Computed values

r2SCAN+rVV10 predicts that SiMe3Cl adsorbed on Ge(100)-(2×1), with one SH and one H on each dimer, and every SH on the same side of the row (0.78 intact molecules per nm²) (remark: not checked against measurements) has a ΔE_ads (negative means binding) of -0.38 eV.